formula  symmetry  system  theory  remark  result
NH/TiN(111) (1 ML, bulk-continuation N sites)  -  surface Ti atom (bonded to 6 N; 3.5 Å below the surface's top heavy atom; one of 12 alike)  PBEsol ΔSCF on r2SCAN+rVV10 geometries  its lab check passed, but had no case like this; an idealized termination; its calibration, in a metal, may not carry over  EB(Ti 2p3/2) (EF = 0, calibrated to one experimental line) 454.74 eV
RuCp2 adsorbed on α-quartz SiO2(0001) with 9.7 geminal silanols per nm²  -  coverage 0.70 per nm², intact  RPBE-D3//r2SCAN+rVV10  the same calculation in r2SCAN+rVV10 missed its lab check  binding energy to the surface (negative if bound) -0.49 eV
ZnO  P63mc  Hg on Zn's site at the inversion domain boundary of the type IDB* on (10-10), charge 0  r²SCAN  -  QTAIM charge of Hg in the site adjacent to the fault plane 0.93 e; nearest-neighbour distance of Hg at the site closest to the fault plane 2.174 Å; Bader charge of Hg far from the fault 0.92 e; dNN(Hg) far from the fault 2.226 Å; V_rel (far from the fault) 9.4 Å³
amorphous HfO2 surface bearing 6.7 OH groups per nm²  -  reaction O-H* + Hf(NMe2)4 → O-Hf(NMe2)3* + HNMe2 (Hf(NMe2)4 = tetrakis(dimethylamido)hafnium) at a full inhibitor layer of 1,2,4-triazole (bound by triazole + OH* → C2H2N3* + H2O; 4.2 per nm²), 1.19 nm² cell  HSE06-D3(BJ)//r2SCAN+rVV10  not checked against measurements; one patch of a glass that a learned potential made  ΔETS (vs. separated reactants) 0.08 eV; ΔE‡ (from the adsorbed state) 1.39 eV; TS energy on the inhibited surface relative to that on the uninhibited surface, each at its best site 2.13 eV